Calculated properties

When an O atom (bonded to 3 In and 1 Ga; 3.21 Å from the defect) at interstitial H (charge -1; as H on metal; nearest metals Zn at 1.7 Å, In at 1.9 Å, Zn at 2.6 Å, Zn at 3.4 Å and Ga at 3.4 Å) in InGaZnO₄ in the amorphous state is calculated with LAK on r²SCAN geometries (remark: such values missed their lab check; a learned potential made the glass; usually not the lowest form at this charge), the ¹⁷O quadrupolar coupling constant C_Q is -1.35 MHz.